First-principles data

Calculations on an isolated sheet of AsP$_{3}$ (space group #8) (2 layers) with r2SCAN+rVV10 (remark: doubtful) yield an ionization energy of 5.95 eV. With HSE06, we obtain for the (11-20) surface of RbBrF2 (space group R-3m) (6.8 Å film) an ionization energy of 6.76 eV. With TM, we obtain for a (100)-oriented MoAgLiO$_{4}$ surface (space group #82) (12.6 Å film) an ionization energy of 6.94 eV. Calculations on the (010) surface of InGa4AlSb6 (space group Cm) (13.1 Å film) with MS0 yield an ionization energy of 4.84 eV. With PBEsol, we obtain for a (100)-oriented PbClI surface (space group #129) (9.5 Å film) an ionization energy of 6.46 eV. Calculations on a (001)-oriented Cu$_{2}$BaS$_{2}$ surface (space group #62) (15.3 Å film) with r2SCAN+D4 yield an ionization energy of 3.06 eV. With HSE06, we obtain for a (110)-oriented ordered GaAs$_{0.5}$Sb$_{0.5}$ surface (space group #31) (8.1 Å film) an ionization energy of 5.03 eV. With HSE06, we obtain for a (11$\bar{2}$0)-oriented AgLaSeTe surface (space group #166) (7.1 Å film) an ionization energy of 4.91 eV. With HSE06, we obtain for a (10$\bar{1}$0)-oriented MnSrCs$_{2}$Br$_{6}$ surface (space group #164) (6.7 Å film) an ionization energy of 6.14 eV. With PBEsol, we obtain for a (001)-oriented Li$_{2}$O surface (space group #62) (14.6 Å film) an ionization energy of 3.84 eV. Calculations on a (101)-oriented MgNaSb surface (space group #129) (11.8 Å film) with r2SCAN+D4 yield an ionization energy of 4.86 eV. Calculations on a (11$\bar{2}$0)-oriented BaKSb surface (space group #194) (6.0 Å film) with PBEsol yield an ionization energy of 2.42 eV. With PBEsol, we obtain for the (100) surface of Cd5HgTe6 (space group C2) (6.9 Å film) an ionization energy of 5.11 eV. With r2SCAN, we obtain for a (11$\bar{2}$0)-oriented GaFeCsF$_{6}$ surface (space group #149) (10.8 Å film) an ionization energy of 4.34 eV. With BEEF-vdW, we obtain for an isolated sheet of SrGe$_{2}$P$_{2}$ (space group #166) (2 layers) an ionization energy of 4.35 eV. With HSE12s, we obtain for a (001)-oriented BeP$_{2}$ surface (space group #14) (10.3 Å film) an ionization energy of 5.58 eV.